{"compound": "monoclinic AuO", "space_group": "C2/c, No. 15", "method": "DFT (r2SCAN)", "bandgap calculated with spin–orbit coupling (SOC) [eV]": 0.00}
{"compound": "monoclinic Ta4CN", "space_group": "C2/m, No. 12", "method": "DFT (r2SCAN)", "bandgap calculated with spin–orbit coupling (SOC) [eV]": 0.00}
{"compound": "monoclinic NiPdAu2O4", "space_group": "C2/m, No. 12", "method": "r2SCAN+U", "bandgap calculated with spin–orbit coupling (SOC) [eV]": 0.00}
{"compound": "tetragonal Y2PtN2", "space_group": "I4/mmm, No. 139", "method": "DFT (r2SCAN)", "bandgap calculated with spin–orbit coupling (SOC) [eV]": 0.00}
{"compound": "SnMo6Se8", "space_group": "R-3", "lab value": "band gap = 0 eV (PbMo6S8 type, a metal, no gap)", "method": "DFT (r2SCAN)", "bandgap calculated with spin–orbit coupling (SOC) [eV]": 0.00}
{"compound": "RhTe", "space_group": "P63/mmc", "method": "DFT (r2SCAN)", "bandgap calculated with spin–orbit coupling (SOC) [eV]": 0.00}
{"compound": "monoclinic Sr2PtInO6", "space_group": "P2_1/c, No. 14", "method": "DFT (r2SCAN)", "bandgap calculated with spin–orbit coupling (SOC) [eV]": 0.00}
{"compound": "rhombohedral Hf5Ga2C3", "space_group": "R-3m, No. 166", "method": "DFT (r2SCAN)", "bandgap calculated with spin–orbit coupling (SOC) [eV]": 0.00}
{"compound": "In4SbAs3", "space_group": "P-43m", "method": "r2SCAN+rVV10", "bandgap calculated with spin–orbit coupling (SOC) [eV]": 0.00}